Computed values

Task: estimate the optB88-vdW//rev-vdW-DF2 result for the reaction Si3H8* → SiH3SiH2* + SiH3* on Ni-terminated δ-Ni2Si(100) (axes b < a < c) precovered with 2.9 CH2CHCH2 per nm² (1.05 nm² of surface per periodic cell) (remark: the same calculation in rev-vdW-DF2 missed its lab check on clean surfaces' barriers; the layer rearranges into a higher form than its reference, and a lower one may exist; an adsorbate has partly split).
Answer: reverse E_a relative to isolated adsorbed products 1.38 eV

Task: estimate the rev-vdW-DF2 result for the reaction SiH3CH3* → SiH2CH3* + H* on Si-terminated NbSi2(10-12) precovered with 5.2 I per nm² (1.53 nm² cell) (remark: this method missed its lab check on clean surfaces' barriers; the layer rearranges into a higher form than its reference, and a lower one may exist; the surface itself rearranges).
Answer: reverse E_a relative to isolated adsorbed products 0.57 eV